At the r²SCAN level, a Zn-on-Ag substitution in tetragonal Sn₂AgLa₅ [I4/mmm] (1-in-4 replacement) shows a substitution energy of -0.09 eV. At the PBEsol0 level, a neutral vacant O site in scheelite-type scandium vanadate (supercell of 24 atoms) shows a calculated HOMO-LUMO gap of 3.161 eV, a net spin magnetic moment per cell of 2 μ_B and a highest spin moment of any atom of 0.975 μ_B. According to HSEsol, the Ruddlesden-Popper Fe₂Sr₃O₆(101) surface (11.2 Å thick film) (remark: not the ground state) has a highest spin moment of any atom of 3.994 μ_B. At the HSE06 level, In substituting for Cd (next to 2 S and 2 Se) in Cd4S3Se [P-4m2] (1 in 16) shows a substitution energy of 1.08 eV.